1. SnAl₂MgO₆ (space group P3̄m1), 3 GPa: rev-vdW-DF2 photon energy at which the absorption coefficient reaches 10 μm⁻¹ 4.709 eV, optical reflectivity at a wavelength of 589 nm 9.480 %, 589 nm refractive index 1.873, 589 nm extinction coefficient 0.147, 193 nm refractive index 2.112, 193 nm extinction coefficient 0.326
2. RuNbO₄ (space group Cmmm): RPA@r2SCAN formation energy from the elements -1.90 eV atom⁻¹
3. Sn₅Ti₃ (space group Pmmm): DFT (PBEsol) mass density 7.452 g/cm³, average nearest-neighbor distance ⟨d_NN⟩ 2.862 Å, unit cell dimension a 3.971 Å, lattice constant b 4.028 Å, unit-cell parameter c 10.27 Å, average Sn-site bond length (12 nearest neighbors) 3.128 Å
4. RhW₅ (space group P4/mmm): SevenNet-0 (machine-learned potential) G_Hill 41.48 GPa, modulus of elasticity (Hill average) 119.5 GPa, second-order elastic constant C11 392.6 GPa, second-order elastic constant C12 337.8 GPa, second-order elastic constant C13 309.5 GPa, second-order elastic constant C33 359.8 GPa
5. AlHfGe (space group Cmcm), biaxially strained by -0.75% in the (001) plane: r2SCAN meta-GGA V/N 17.5 A^3/atom
6. HfV₃CN₃ (space group P4/mmm), keeping the Ti₃HfCN₃ lattice: rVV10 (remark: doubtful) density of states N(E) averaged over approximately E_F ± 0.2 eV 0.883 states/eV per atom, spin polarisation near the Fermi level -1.11 %, largest local spin magnetic moment μ_spin 1.236 μB
7. Ga₃B₂P₂Sb₃ (space group I4̄m2): SevenNet-l3i5 (machine-learned potential) (remark: doubtful: it relaxed to a cell whose proportions differ from the given one's by over 8%) V/N 20.7 A^3/atom
8. Al₄Sc₂InN₇ (space group R3m), biaxially strained by -1% in the (0001) plane: r2SCAN meta-GGA harmonic mean of the directional hole effective masses 0.760 m0, energy relative to the unstrained structure 3.080 meV/atom, direction-averaged in-plane stress σ_ip (positive for tension) -3.852 GPa
9. GaRhLi₂ (space group F4̄3m), biaxially strained by -1.2% in the (001) plane: rev-vdW-DF2 density of states N(E) averaged over approximately E_F ± 0.2 eV 0.333 states/eV per atom, average electron speed at the Fermi level 7.641 10⁵ m/s, energy relative to the unstrained structure 1.143 meV/atom, direction-averaged in-plane stress σ_ip (positive for tension) -1.051 GPa
10. ordered Mg₀.₂₅Hg₀.₇₅Se₀.₂₅Te₀.₇₅ (space group P3m1): HSE06 hybrid DFT calculated direct band gap 0.192 eV
11. CuAuAl2S4 (space group I-4), at 2 GPa: r2SCAN meta-GGA harmonic mean of the directional hole effective masses 0.990 m0
12. ordered K₀.₅Rb₂.₅AgBr₂ (space group C2/m), -2.25% [100] uniaxial strain, lateral dimensions fixed: HSE06 hybrid DFT average electron effective mass 0.62 m0
13. SrHOF (space group P63mc), +3% shear strain between [1-100] and [11-20]: HSE06 hybrid DFT calculated E_gap 6.45 eV
14. ordered In₀.₈Ga₀.₂As₀.₂Sb₀.₈ (space group Imm2), biaxially strained by +0.8% in the (001) plane: r2SCAN meta-GGA (remark: doubtful) energy relative to the unstrained structure 0.824 meV/atom
15. Sc₃S₄ (space group Cmmm): LDA+SOC density of states N(E) averaged over approximately E_F ± 0.2 eV 0.279 states/eV per atom
16. beta-TeO2 (space group Pbca), at 8 GPa: HSE06+D3 largest Te–ligand distance in the first coordination shell 2.111 Å, volume strain ε_V -15.43 %